[Ge(H2SiO4)(OH)4]2- (solvent: water), trigonal bipyramidal, singlet, ligand bound by 1 O, protonated at O ×2; ligand, in any protonation state: silicate; B3LYP-D4/C-PCM with 12 explicit outer waters; mean bond length from Ge to the ligand's O: 1.891 Å; mean bond length from Ge to hydroxide: 1.841 Å; number of hydrogen bonds donated to the outer waters: 5; number of hydrogen bonds accepted from the outer waters: 9